First-principles data

Compound	Symmetry	System	Theory	Remark	Result
bixbyite In2O3	Ia-3	Y on In's site, in its lowest form at each charge	HSEsol	not checked against measurements	ε(+/0) − E_v 0.09 eV; d(E_T − E_V)/dp, +1/0 level -9 meV/GPa; rate of change with pressure of E_C − E_T for the (+1/0) level 43 meV/GPa
gaseous GeH(OMe)2	-	name: hydridodimethoxogermanium	binary-encounter-Bethe (BEB) theory on Hartree-Fock orbitals with an ωB97M-V threshold	not checked against measurements	k_iz (Maxwellian, T_e = 2 eV) 3e-16 m³/s; k_iz (Maxwellian, T_e = 3 eV) 2.2e-15 m³/s; k_iz (Maxwellian, T_e = 5 eV) 1.4e-14 m³/s; k_iz (Maxwellian, T_e = 10 eV) 7.5e-14 m³/s
the gas-phase reaction Al(CH3CH(CH2)CH3)2Br → AlH(CH3CH(CH2)CH3)Br + CH3C(CH2)CH3	-	-	r2SCAN+rVV10//PBE0-D3(BJ)	the same calculation in ωB97M-V missed its lab check on main-group barriers; the saddle lies below the separated products	activation enthalpy at 298 K (one step) 89.8 kJ/mol
ionizing collision of an electron with a free GeFBr3 molecule producing GeBr3 + F⁺ + 2e	-	-	r2SCAN-D4//ωB97X-D3(BJ)	not checked against measurements	thermochemical reaction threshold ΔE(0 K) 22.37 eV
Ni3Al	Pm-3m	F migration by the interstitial mechanism	DFT (r2SCAN)	not checked against measurements; run without spin, though r2SCAN would give the crystal moments	migration energy for three-dimensional diffusion excluding zero-point energy 0.50 eV; ZPE-corrected migration barrier for 3D diffusion 0.46 eV
the (1 1 -2 12)[1-100] symmetric tilt grain boundary in hcp Ru	-	-	DFT (r2SCAN)	-	min. Ru-Ru interatomic distance, d_min 2.43 Å
hexagonal lanthanum(III) oxide	P-3m1, no. 164	Zr incorporated on the La sublattice (ZrLa), q = +1	DFT (r2SCAN)	such values missed their lab check, which had only other elements	initial-state La 3d core-level shift (CLS, binding-energy scale) from the perfect lattice for one atom in the shell 3.7 Å from the defect center, ranked 3rd of the shell's 3 site classes by decreasing value -0.01 eV; initial-state chemical shift of the lanthanum 3d binding energy with respect to the defect-free host, averaged over 3 atoms 3.7 Å from the defect centre (2nd of 3 environments at that distance in descending order of value) 0.08 eV; initial-state La 3d core-level binding energy shift relative to pristine bulk, averaged over 2 atoms at 3.7 Å from the defect center (highest value among 3 inequivalent site types at that distance) 0.20 eV; initial-state chemical shift of the La 3d binding energy with respect to the defect-free host, averaged over 2 atoms located 3.8 Å from the center of the defect 0.26 eV
one Ag adatom on Si(111):H (one H on each surface Si)	-	no chemical reaction with the support	r2SCAN+rVV10	this method missed its lab check	energy required to remove the adatom from the surface to vacuum as a free atom 0.63 eV